Q: What does DFT (r2SCAN) give for Mg2RuGa3 (space group R-3m, No. 166)?
A: The volume is 16.4 Å³/atom.

Q: What does DFT (r2SCAN) give for CuSnSeF (space group P4/nmm, No. 129)?
A: The distance to the next valence band is 0.59 eV.

Q: What does DFT (r2SCAN) give for Ba4MnPa3O12 (space group Im-3m, No. 229)?
A: The volume is 16.9 Å³/atom.

Q: What does DFT (r2SCAN) give for Ti4MnFe (space group P4/mmm, No. 123)?
A: The reflectance (450 nm) is 54 %, the reflectance (550 nm) is 54 %, the reflectance (633 nm) is 54 % and the reflectance (650 nm) is 54 %.

Q: What does DFT (r2SCAN) give for CaLaC4 (space group C2/m)?
A: The daylight through a 10 nm film is 95 %, the width of hyperbolic range is 0.10 eV and the mean interband ε2 from 800 to 2500 nm is 6.5.

Q: What does r2SCAN+U give for Cs2Cu2IrO6 (space group R-3m)?
A: The volume is 16.5 Å³/atom.

Q: What does hybrid DFT (HSE06) give for Na3GaCr3O8 (space group R-3m, No. 166)?
A: The sizes of the largest moments within atomic spheres (Cr) is 2.44 μB.

Task: estimate the r2SCAN+rVV10 result for Mn2PtTe6 (space group P-31m, No. 162).
Answer: states at the Fermi level per eV per atom of its element (Mn 3d) 0.26, states at the Fermi level per eV per atom of its element (Pt 5d) 0.15, states at the Fermi level per eV per atom of its element (Te 5s) 0.014 and states at the Fermi level per eV per atom of its element (Te 5p) 0.42

Q: What does DFT (r2SCAN) give for ordered Ta0.5Nb0.5Mo (space group P4/mmm, No. 123)?
A: The states at the Fermi level per eV per atom of its element (Ta 5d) is 0.35, the states at the Fermi level per eV per atom of its element (Nb 4d) is 0.36 and the states at the Fermi level per eV per atom of its element (Mo 4d) is 0.53.

Q: What does DFT (r2SCAN) give for ZrCuZn3 (space group P21/m)?
A: The nearest neighbours (Cu–Zn) is 2.46 Å, the nearest neighbours (Zn–Zn) is 2.46 Å and the nearest neighbours (Zr–Zn) is 2.82 Å.

Q: What does DFT (r2SCAN) give for PaMo6S8 (space group R-3, No. 148)?
A: The energy of formation is -1.02 eV/atom.

Q: What does DFT (r2SCAN) give for Hf2CoP2 (space group P63/mmc, No. 194)?
A: The states at Fermi level with spin-orbit coupling is 0.26 per eV per atom and the cohesive energy with spin-orbit coupling is 5.86 eV/atom.